Relaxed structures from a DFT study of these cases:
- Cu on Ga's site with added H near the interface of amorphous HfO2 on amorphous InGaZnO4
- Cu on Ga's site near the interface of amorphous HfO2 on amorphous InGaZnO4

They can include metastable forms and reference structures, such as a clean host or a free molecule. Learned potentials proposed many of the starting structures, and made any amorphous part.

A periodic cell (CuGa19HHf40In20O160Zn20, charge +2, net moment 1 μB), relaxed in r2SCAN:
261
Lattice="11 0 0 0 11 0 0 0 26.3517" pbc="T T T"
O 7.837 1.024 0.051
O 6.029 8.374 0.098
In 1.725 9.328 0.23
O 5.172 0.075 0.452
O 4.35 5.707 0.461
Ga 0.922 4.371 0.707
O 3.417 8.237 0.72
In 9.474 2.188 0.853
O 10.421 5.636 0.93
Zn 5.257 2.02 0.987
O 0.191 8.015 1.097
O 7.607 9.766 1.538
Zn 7.002 7.542 1.603
O 7.184 5.441 1.701
In 4.839 9.585 1.83
In 9.696 9.608 1.846
O 0.747 10.338 1.832
In 1.902 1.067 1.912
O 1.937 5.468 1.901
O 0.891 2.943 2.035
Zn 7.266 0.591 2.087
O 3.696 2.154 2.201
O 6.652 2.442 2.34
Ga 9 5.525 2.273
O 8.804 7.471 2.321
Ga 0.624 6.772 2.407
In 3.606 6.711 2.466
O 9.256 0.866 2.624
O 9.246 3.665 2.638
O 5.4 7.788 2.816
O 3.192 10.444 2.848
Zn 2.933 3.781 2.87
Zn 6.175 4.217 2.891
O 1.892 7.85 3.184
O 5.849 10.878 3.432
O 4.499 4.893 3.457
O 10.477 5.938 3.64
Ga 1.557 9.653 3.584
Zn 4.224 0.945 3.726
Zn 8.125 2.49 3.842
In 0.115 3.868 3.814
O 10.351 9.344 3.916
O 1.213 0.655 4.096
In 9.17 7.638 4.52
In 10.173 0.423 4.592
O 2.017 4.083 4.579
O 7.706 6.021 4.553
In 5.867 7.249 4.798
O 3.724 6.882 4.891
Ga 6.826 10.419 4.893
O 6.758 3.315 5.043
O 7.349 8.709 5.026
O 8.147 0.735 5.243
O 10.209 2.657 5.211
O 3.745 1.736 5.409
O 2.051 9.466 5.444
In 3.682 4.846 5.546
Ga 7.278 4.846 5.909
In 2.012 0.645 6.087
Zn 5.414 2.203 6.095
Ga 3.011 8.045 6.096
O 5.657 5.671 6.329
O 5.982 0.089 6.422
O 9.939 7.54 6.48
O 10.929 10.76 6.492
O 4.757 8.498 6.742
Zn 0.408 8.817 6.76
Ga 10.657 3.067 6.954
Ga 7.73 1.035 7.097
O 0.101 4.777 7.432
O 8.339 4.946 7.424
O 1.853 7.43 7.367
Ga 4.831 10.164 7.53
O 1.012 1.929 7.62
O 3.329 4.51 7.575
Ga 9.803 6.112 7.58
O 6.462 2.305 7.721
O 3.099 10.741 7.715
O 9.2 2.191 7.768
Zn 5.518 6.989 7.776
Zn 1.775 5.618 8.079
O 8.394 10.655 8.133
In 10.389 0.397 8.426
O 7.123 7.347 8.785
O 0.572 9.53 8.825
In 7.841 3.486 8.944
Zn 2.036 2.226 9.188
Ga 2.344 9.97 9.248
O 5.585 10.482 9.197
Ga 4.209 4.518 9.274
O 4.556 6.395 9.325
O 10.265 6.69 9.33
In 7.558 9.243 9.322
Zn 5.533 1.488 9.471
O 3.946 2.671 9.579
O 3.638 8.829 9.889
O 6.13 4.435 10.044
O 2.401 5.405 10.104
Ga 10.896 8.341 10.084
O 2.219 0.433 10.32
O 7.228 1.948 10.283
O 10.168 0.925 10.394
Ga 3.168 7.132 10.55
O 9.072 3.965 10.596
In 6.374 6.518 10.604
O 9.279 9.038 10.641
Ga 9.664 5.692 10.779
Cu 4.645 10.099 10.902
O 1.393 2.749 10.965
O 1.405 7.914 11.082
O 6.544 8.854 11.171
In 8.416 0.677 11.378
O 5.159 0.749 11.481
Zn 0.701 0.598 11.579
In 3.41 1.876 11.625
Ga 1.71 4.425 11.633
O 8.226 6.442 11.637
Zn 6.78 3.314 11.726
H 6.795 9.54 11.843
O 0.026 5.242 11.923
O 4.591 6.788 11.92
O 3.5 3.964 12.151
In 9.891 3.256 12.483
O 0.236 9.911 12.541
In 8.711 8.421 12.645
O 4.126 9.528 12.569
O 7.968 2.168 12.889
Ga 4.478 5.248 12.92
O 7.838 10.444 12.907
Ga 1.094 8.316 12.963
O 6.202 4.535 13.147
O 10.777 1.538 13.17
O 2.604 1.005 13.323
Zn 5.422 8.273 13.287
O 10.44 7.48 13.433
O 2.046 6.672 13.455
O 1.156 3.896 13.594
Zn 7.744 5.826 13.75
O 7.154 7.659 13.767
O 9.383 4.621 14.003
Zn 10.383 10.713 13.993
Zn 3.284 10.319 14.126
Hf 0.243 5.704 14.165
Hf 1.416 2.116 14.484
Hf 7.378 0.957 14.577
O 4.281 5.514 14.749
O 1.868 8.865 14.705
O 5.623 2.244 15.03
O 4.681 8.289 15.142
Hf 3.006 7.126 15.27
O 8.959 10.879 15.277
Hf 5.69 4.217 15.398
O 0.657 0.309 15.514
O 8.371 2.341 15.715
O 7.345 5.22 15.697
O 6.081 10.825 15.706
O 2.855 2.61 15.849
O 1.649 5.648 15.836
O 0.031 2.774 15.913
O 10.197 5.996 15.936
O 3.348 10.723 16.034
Hf 9.19 4.242 16.205
Hf 9.947 1.139 16.549
Hf 4.518 1.252 16.507
Hf 5.819 9.008 16.692
Hf 1.3 9.724 16.711
O 7.508 8.051 16.899
O 2.4 7.862 17.116
O 10.804 8.248 17.129
O 5.386 4.242 17.324
Hf 1.765 3.34 17.498
Hf 0.597 6.398 17.459
O 10.888 4.317 17.657
O 5.052 7.362 17.784
O 10.467 10.593 17.797
O 5.845 1.438 18.022
O 8.304 4.605 17.971
Hf 6.749 6.089 18.112
Hf 9.031 8.738 18.126
O 9.329 1.983 18.282
O 3.469 2.256 18.255
O 2.254 10.249 18.335
O 5.12 9.868 18.477
O 7.973 10.403 18.539
O 2.113 5.131 18.561
O 1.025 1.963 18.668
Hf 3.546 8.478 18.981
Hf 5.223 3.19 19.13
O 8.1 7.171 19.181
Hf 9.822 3.781 19.314
O 10.579 6.098 19.325
Hf 9.661 0.421 19.622
Hf 6.308 0.213 19.717
Hf 2.55 0.824 19.664
O 5.848 5.282 19.682
O 1.66 7.748 19.667
O 9.967 8.881 19.972
O 6.843 2.486 20.148
O 4.556 1.243 20.357
Hf 1.38 5.746 20.382
O 0.501 0.141 20.599
O 8.635 4.779 20.57
O 4.282 7.577 20.629
O 2.998 9.897 20.593
O 0.427 4.012 20.733
O 9.685 2.189 20.753
O 4.157 3.813 20.751
O 8.1 0.145 20.902
Hf 9.248 6.7 20.907
Hf 0.788 9.097 21.022
O 2.261 1.97 21.368
O 5.97 9.903 21.428
Hf 4.673 5.699 21.545
Hf 7.508 3.528 21.723
O 0.158 7.004 21.753
Hf 0.374 2.209 21.862
O 7.867 7.803 21.871
O 2.556 5.935 21.986
Hf 4.168 9.213 22.23
Hf 4.12 2.293 22.27
O 6.489 5.192 22.319
Hf 7.888 9.772 22.386
O 2.072 8.669 22.59
O 10.048 9.537 22.564
O 4.003 0.2 22.828
O 6.143 2.392 22.858
O 8.943 5.67 22.903
O 4.136 4.262 23.146
O 5.078 7.365 23.122
O 8.685 2.901 23.243
O 0.613 0.803 23.453
O 0.387 3.38 23.517
Hf 1.517 6.952 23.453
Hf 7.226 6.728 23.565
O 8.5 0.119 23.992
O 7.25 8.75 24.115
O 3.279 2.135 24.276
Hf 9.708 4.393 24.32
Hf 10.385 10.413 24.36
O 6.102 0.271 24.54
O 3.906 9.264 24.525
Hf 7.293 1.957 24.557
O 0.067 6.023 24.605
O 2.93 6.305 24.731
Hf 4.109 0.248 24.856
O 0.598 8.627 24.877
Hf 1.188 2.059 25.012
O 5.783 5.779 24.996
Hf 4.022 4.257 25.078
O 8.423 6.334 25.318
Hf 4.513 7.45 25.313
O 8.277 3.548 25.625
O 5.58 3.019 25.691
Hf 7.244 10.007 25.788
O 10.752 0.832 25.905
Hf 10.128 7.28 25.869
O 9.279 9.257 25.898
O 10.769 3.368 25.953
O 2.286 3.683 25.99
O 2.364 0.405 26.099
Zn 7.001 4.864 26.227

A periodic cell (CuGa19HHf40In20O160Zn20, charge +2, net moment 1 μB), relaxed in r2SCAN:
261
Lattice="11 0 0 0 11 0 0 0 26.3517" pbc="T T T"
O 7.835 1.018 0.048
O 6.028 8.371 0.1
In 1.728 9.326 0.227
O 5.179 0.066 0.446
O 4.353 5.703 0.455
Ga 0.923 4.369 0.71
O 3.416 8.23 0.716
In 9.467 2.186 0.845
O 10.424 5.635 0.927
Zn 5.26 2.013 0.978
O 0.195 8.011 1.1
O 7.613 9.759 1.538
Zn 7.005 7.531 1.597
O 7.187 5.431 1.705
In 4.844 9.57 1.82
In 9.699 9.597 1.846
O 0.747 10.333 1.831
In 1.902 1.062 1.902
O 1.939 5.466 1.902
O 0.909 2.945 2.042
Zn 7.264 0.579 2.084
O 3.7 2.144 2.191
O 6.662 2.429 2.321
Ga 9.006 5.519 2.268
O 8.804 7.462 2.325
Ga 0.63 6.77 2.41
In 3.612 6.696 2.463
O 9.256 0.87 2.629
O 9.261 3.66 2.627
O 5.403 7.774 2.813
O 3.195 10.434 2.832
Zn 2.931 3.768 2.865
Zn 6.185 4.197 2.896
O 1.901 7.842 3.193
O 5.85 10.862 3.43
O 4.504 4.873 3.452
O 10.483 5.931 3.64
Ga 1.571 9.648 3.582
Zn 4.223 0.93 3.708
Zn 8.152 2.465 3.816
In 0.117 3.86 3.822
O 10.356 9.329 3.916
O 1.221 0.642 4.095
In 9.174 7.622 4.524
In 10.182 0.404 4.593
O 2.02 4.069 4.581
O 7.719 5.994 4.564
In 5.879 7.203 4.783
O 3.738 6.852 4.894
Ga 6.825 10.389 4.888
O 6.78 3.293 5.005
O 7.343 8.678 5.023
O 8.153 0.699 5.236
O 10.206 2.637 5.211
O 3.753 1.734 5.389
O 2.087 9.465 5.444
In 3.69 4.808 5.549
Ga 7.294 4.806 5.914
Zn 5.449 2.175 6.02
In 2.027 0.635 6.082
Ga 3.02 8.023 6.085
O 5.658 5.614 6.317
O 5.984 0.067 6.419
O 9.936 7.524 6.484
O 10.947 10.732 6.489
O 4.758 8.468 6.758
Zn 0.418 8.791 6.757
Ga 10.639 3.051 6.961
Ga 7.753 1.001 7.083
O 1.847 7.398 7.335
O 0.093 4.764 7.409
O 8.351 4.878 7.426
Ga 4.847 10.13 7.537
O 1.012 1.911 7.612
O 3.335 4.444 7.584
Ga 9.78 6.091 7.581
O 6.482 2.302 7.667
O 3.136 10.782 7.729
O 9.198 2.154 7.776
Zn 5.541 6.943 7.754
Zn 1.772 5.583 8.049
O 8.405 10.608 8.108
In 10.387 0.367 8.418
O 7.189 7.258 8.695
O 0.609 9.539 8.838
In 7.829 3.439 8.995
Zn 2.047 2.22 9.16
O 5.626 10.472 9.205
Zn 5.529 1.464 9.257
Ga 4.232 4.479 9.272
O 4.562 6.359 9.309
O 10.278 6.688 9.318
In 7.593 9.161 9.283
Ga 2.371 10.003 9.252
O 3.978 2.597 9.589
O 3.618 8.783 9.802
O 2.36 5.397 10.041
O 6.111 4.389 10.058
Ga 10.919 8.33 10.078
O 7.138 1.825 10.256
O 2.319 0.419 10.389
O 10.188 0.903 10.384
O 9.163 3.926 10.523
Ga 3.141 7.093 10.506
In 6.362 6.516 10.573
O 9.292 9.03 10.608
Ga 9.656 5.677 10.749
O 1.405 2.756 10.925
Cu 4.887 9.719 10.893
O 1.421 7.915 11.086
O 6.512 8.71 11.082
In 8.417 0.657 11.358
Zn 0.712 0.589 11.583
In 3.362 1.942 11.627
Ga 1.67 4.449 11.601
O 8.215 6.411 11.609
Zn 6.541 3.148 11.801
O 0.009 5.26 11.917
O 4.524 6.849 11.916
O 3.455 4.064 12.096
O 5.297 1.665 12.344
In 9.85 3.252 12.477
O 0.253 9.927 12.545
In 8.632 8.439 12.573
O 4.457 9.747 12.644
O 8.004 2.177 12.867
Ga 4.445 5.305 12.916
Ga 1.044 8.318 12.972
O 8.104 10.497 13.007
O 10.786 1.546 13.163
O 6.163 4.582 13.159
O 2.601 0.979 13.319
H 5.146 1.818 13.298
Zn 5.511 8.289 13.332
O 10.395 7.484 13.406
O 2.013 6.696 13.471
O 1.146 3.898 13.579
Zn 7.752 5.792 13.7
O 7.193 7.632 13.793
Zn 10.282 10.725 13.95
O 9.378 4.623 14.001
Zn 3.289 10.31 14.142
Hf 0.228 5.711 14.154
Hf 1.404 2.112 14.472
Hf 7.447 0.955 14.595
O 1.898 8.901 14.682
O 4.252 5.536 14.753
O 5.633 2.272 15.027
O 4.682 8.292 15.16
Hf 2.995 7.14 15.274
Hf 5.681 4.257 15.388
O 8.972 10.881 15.385
O 0.659 0.317 15.517
O 8.412 2.36 15.712
O 7.341 5.239 15.697
O 6.098 10.848 15.688
O 2.867 2.616 15.829
O 1.641 5.653 15.838
O 0.067 2.798 15.919
O 10.191 6.015 15.93
O 3.377 10.732 16.046
Hf 9.18 4.269 16.207
Hf 4.522 1.28 16.511
Hf 9.988 1.164 16.581
Hf 5.803 9.041 16.699
Hf 1.288 9.74 16.712
O 7.49 8.08 16.905
O 2.386 7.878 17.111
O 10.796 8.266 17.12
O 5.379 4.266 17.32
Hf 1.762 3.359 17.471
Hf 0.588 6.412 17.453
O 10.876 4.332 17.656
O 5.043 7.388 17.801
O 10.475 10.606 17.827
O 5.848 1.459 18.021
O 8.294 4.623 17.974
Hf 6.74 6.114 18.111
Hf 9.024 8.763 18.122
O 3.468 2.278 18.246
O 9.323 1.999 18.301
O 2.249 10.262 18.332
O 5.11 9.895 18.486
O 1.025 1.969 18.633
O 2.105 5.146 18.552
O 7.967 10.421 18.558
Hf 3.539 8.493 18.984
Hf 5.221 3.213 19.125
O 8.1 7.189 19.175
Hf 9.815 3.801 19.316
O 10.575 6.109 19.324
Hf 9.647 0.438 19.638
Hf 6.301 0.232 19.725
Hf 2.544 0.842 19.654
O 5.841 5.304 19.681
O 1.656 7.762 19.667
O 9.96 8.884 19.975
O 6.837 2.502 20.149
O 4.549 1.258 20.353
Hf 1.378 5.755 20.375
O 0.492 0.16 20.602
O 8.628 4.798 20.57
O 4.275 7.595 20.634
O 2.988 9.913 20.593
O 4.153 3.826 20.747
O 0.427 4.02 20.727
O 9.674 2.211 20.766
O 8.09 0.165 20.921
Hf 9.246 6.719 20.901
Hf 0.783 9.111 21.021
O 2.257 1.983 21.362
O 5.965 9.912 21.43
Hf 4.672 5.711 21.544
Hf 7.513 3.534 21.725
O 0.156 7.012 21.752
Hf 0.371 2.22 21.864
O 7.861 7.808 21.872
O 2.554 5.943 21.98
Hf 4.162 9.219 22.227
Hf 4.117 2.303 22.264
O 6.487 5.196 22.318
Hf 7.88 9.777 22.39
O 2.068 8.677 22.589
O 10.045 9.542 22.563
O 3.998 0.208 22.825
O 6.142 2.397 22.856
O 8.941 5.671 22.906
O 4.133 4.269 23.142
O 5.076 7.367 23.122
O 8.683 2.904 23.25
Hf 1.515 6.956 23.447
O 0.61 0.809 23.453
O 0.386 3.386 23.52
Hf 7.227 6.727 23.564
O 8.499 0.118 23.996
O 7.248 8.749 24.119
O 3.278 2.142 24.274
Hf 9.705 4.398 24.325
Hf 10.385 10.415 24.359
O 6.102 0.27 24.532
O 3.906 9.267 24.523
Hf 7.29 1.959 24.555
O 0.068 6.025 24.603
O 2.929 6.307 24.727
Hf 4.11 0.251 24.85
O 0.598 8.628 24.877
Hf 1.188 2.062 25.011
O 5.784 5.778 24.995
Hf 4.019 4.256 25.074
O 8.426 6.331 25.322
Hf 4.512 7.449 25.306
O 8.277 3.545 25.632
O 5.579 3.017 25.685
Hf 7.243 10.007 25.787
O 10.754 0.832 25.907
Hf 10.13 7.28 25.869
O 9.28 9.255 25.898
O 10.77 3.366 25.956
O 2.285 3.684 25.99
O 2.365 0.405 26.095
Zn 6.996 4.859 26.23

A periodic cell (CuGa19HHf40In20O160Zn20, charge +2, net moment 1 μB), relaxed in r2SCAN:
261
Lattice="11 0 0 0 11 0 0 0 26.3517" pbc="T T T"
O 7.833 1.023 0.05
O 6.028 8.374 0.101
In 1.727 9.332 0.227
O 5.178 0.07 0.447
O 4.354 5.706 0.455
Ga 0.92 4.374 0.708
O 3.416 8.236 0.72
In 9.465 2.191 0.849
O 10.421 5.639 0.929
Zn 5.262 2.016 0.983
O 0.198 8.015 1.1
O 7.611 9.764 1.54
Zn 7.008 7.542 1.601
O 7.188 5.441 1.712
In 4.844 9.579 1.825
In 9.7 9.605 1.849
O 0.75 10.337 1.833
In 1.903 1.068 1.907
O 1.939 5.472 1.9
O 0.906 2.949 2.039
Zn 7.267 0.585 2.09
O 3.701 2.152 2.194
O 6.663 2.436 2.325
Ga 9.006 5.525 2.276
O 8.807 7.471 2.327
Ga 0.632 6.776 2.413
In 3.613 6.706 2.46
O 9.258 0.87 2.629
O 9.258 3.664 2.63
O 5.404 7.782 2.814
O 3.197 10.445 2.836
Zn 2.933 3.779 2.862
Zn 6.184 4.203 2.897
O 1.902 7.848 3.195
O 5.852 10.87 3.432
O 4.504 4.886 3.45
O 10.485 5.937 3.641
Ga 1.573 9.655 3.584
Zn 4.228 0.941 3.715
Zn 8.151 2.475 3.831
In 0.119 3.865 3.818
O 10.359 9.336 3.918
O 1.22 0.652 4.095
In 9.177 7.631 4.526
In 10.183 0.411 4.597
O 2.021 4.079 4.577
O 7.723 6.002 4.563
In 5.883 7.213 4.783
O 3.743 6.868 4.898
Ga 6.829 10.4 4.89
O 6.772 3.299 5.014
O 7.346 8.688 5.024
O 8.156 0.71 5.242
O 10.2 2.65 5.205
O 3.755 1.742 5.396
O 2.095 9.478 5.441
In 3.69 4.823 5.543
Ga 7.295 4.813 5.912
In 2.03 0.641 6.082
Zn 5.44 2.185 6.056
Ga 3.028 8.04 6.091
O 5.662 5.626 6.317
O 5.987 0.076 6.419
O 9.938 7.535 6.487
O 10.954 10.738 6.491
O 4.763 8.482 6.771
Zn 0.421 8.802 6.764
Ga 10.636 3.067 6.954
Ga 7.746 1.007 7.096
O 1.853 7.422 7.343
O 0.095 4.778 7.413
O 8.359 4.884 7.42
Ga 4.854 10.148 7.542
O 1.01 1.925 7.597
O 3.333 4.476 7.575
Ga 9.78 6.104 7.584
O 6.477 2.3 7.692
O 3.137 10.781 7.737
O 9.204 2.16 7.769
Zn 5.544 6.952 7.755
Zn 1.772 5.606 8.052
O 8.416 10.607 8.104
In 10.392 0.384 8.417
O 7.202 7.246 8.691
O 0.605 9.545 8.844
In 7.843 3.453 8.989
Zn 2.042 2.251 9.138
O 5.649 10.472 9.204
Ga 4.246 4.484 9.254
O 4.566 6.373 9.315
O 10.275 6.706 9.322
In 7.603 9.151 9.268
Ga 2.368 10.014 9.26
Zn 5.545 1.473 9.361
O 3.961 2.619 9.564
O 3.623 8.816 9.855
O 6.108 4.379 10.049
O 2.355 5.431 10.042
Ga 10.915 8.345 10.088
O 7.235 1.839 10.235
O 2.269 0.442 10.375
O 10.189 0.903 10.391
O 9.188 3.937 10.516
Ga 3.151 7.107 10.52
In 6.368 6.502 10.569
O 9.282 9.042 10.626
Ga 9.669 5.686 10.752
O 1.372 2.797 10.899
Cu 4.922 9.748 10.895
O 1.42 7.933 11.096
O 6.511 8.696 11.067
In 8.43 0.608 11.366
Zn 0.695 0.555 11.586
In 3.291 1.973 11.614
Ga 1.67 4.478 11.586
O 8.218 6.404 11.609
Zn 6.526 3.053 11.822
O 5.261 1.387 11.879
O 0.017 5.281 11.924
O 4.531 6.85 11.929
O 3.462 4.061 12.073
In 9.849 3.227 12.446
H 5.216 0.662 12.527
In 8.63 8.428 12.597
O 0.227 9.913 12.561
O 4.532 9.812 12.681
O 7.978 2.134 12.883
Ga 4.457 5.291 12.907
Ga 1.038 8.308 12.981
O 8.053 10.475 13.022
O 6.151 4.511 13.129
O 10.792 1.539 13.163
O 2.618 0.975 13.317
Zn 5.509 8.289 13.343
O 10.392 7.474 13.419
O 2.013 6.684 13.47
O 1.169 3.89 13.563
Zn 7.748 5.743 13.664
O 7.18 7.585 13.78
O 9.391 4.591 13.982
Zn 10.303 10.722 13.983
Hf 0.23 5.692 14.146
Zn 3.292 10.299 14.153
Hf 1.423 2.116 14.469
Hf 7.456 0.956 14.634
O 4.259 5.522 14.739
O 1.902 8.89 14.679
O 5.676 2.252 15.057
O 4.68 8.274 15.167
Hf 2.996 7.121 15.271
Hf 5.675 4.229 15.387
O 8.994 10.877 15.403
O 0.68 0.312 15.52
O 7.347 5.198 15.65
O 8.446 2.35 15.729
O 6.105 10.826 15.702
O 2.889 2.617 15.822
O 1.645 5.632 15.839
O 0.098 2.799 15.918
O 10.193 6.005 15.918
O 3.384 10.717 16.053
Hf 9.176 4.267 16.2
Hf 4.534 1.268 16.508
Hf 10.02 1.166 16.597
Hf 5.797 9.028 16.708
Hf 1.291 9.726 16.717
O 7.485 8.066 16.909
O 2.382 7.864 17.108
O 10.792 8.256 17.12
O 5.393 4.276 17.326
Hf 0.584 6.401 17.449
Hf 1.767 3.357 17.462
O 10.872 4.324 17.658
O 5.035 7.381 17.815
O 10.479 10.596 17.834
O 5.85 1.454 18.026
O 8.288 4.63 17.964
Hf 6.729 6.111 18.13
Hf 9.022 8.757 18.125
O 3.471 2.28 18.245
O 9.325 1.992 18.309
O 2.251 10.249 18.335
O 5.109 9.888 18.494
O 1.028 1.946 18.6
O 2.101 5.143 18.552
O 7.965 10.413 18.563
Hf 3.535 8.487 18.992
Hf 5.219 3.209 19.127
O 8.094 7.19 19.185
Hf 9.807 3.799 19.317
O 10.571 6.109 19.322
Hf 9.643 0.43 19.644
Hf 2.543 0.838 19.649
Hf 6.298 0.227 19.729
O 5.837 5.305 19.697
O 1.655 7.76 19.672
O 9.959 8.882 19.978
O 6.835 2.504 20.151
O 4.546 1.256 20.353
Hf 1.373 5.753 20.375
O 0.491 0.16 20.601
O 8.621 4.798 20.57
O 4.271 7.594 20.644
O 2.985 9.913 20.597
O 4.152 3.824 20.749
O 0.423 4.014 20.718
O 9.672 2.207 20.77
O 8.085 0.165 20.925
Hf 9.244 6.719 20.905
Hf 0.781 9.11 21.025
O 2.253 1.983 21.353
O 5.961 9.91 21.436
Hf 4.665 5.708 21.553
Hf 7.507 3.536 21.729
O 0.152 7.011 21.753
Hf 0.369 2.217 21.865
O 7.86 7.81 21.877
O 2.547 5.939 21.982
Hf 4.158 9.22 22.233
Hf 4.112 2.302 22.265
O 6.482 5.197 22.328
Hf 7.877 9.78 22.396
O 2.064 8.675 22.592
O 10.044 9.545 22.564
O 3.994 0.21 22.827
O 6.136 2.397 22.855
O 8.937 5.671 22.906
O 4.128 4.269 23.145
O 5.075 7.369 23.13
O 8.676 2.906 23.254
Hf 1.511 6.955 23.45
O 0.609 0.809 23.454
O 0.381 3.388 23.518
Hf 7.225 6.731 23.567
O 8.497 0.119 23.999
O 7.248 8.751 24.122
O 3.27 2.142 24.272
Hf 9.702 4.398 24.326
Hf 10.382 10.417 24.362
O 6.101 0.27 24.532
O 3.901 9.271 24.527
Hf 7.281 1.964 24.56
O 0.062 6.027 24.605
O 2.926 6.311 24.727
Hf 4.108 0.256 24.853
O 0.595 8.63 24.879
Hf 1.185 2.064 25.012
O 5.778 5.776 25.001
Hf 4.019 4.257 25.078
O 8.421 6.336 25.324
Hf 4.508 7.452 25.312
O 8.271 3.551 25.635
O 5.572 3.006 25.68
Hf 7.242 10.011 25.79
O 10.751 0.834 25.908
Hf 10.129 7.284 25.873
O 9.279 9.258 25.902
O 10.766 3.369 25.956
O 2.282 3.688 25.989
O 2.364 0.411 26.098
Zn 7.008 4.881 26.234
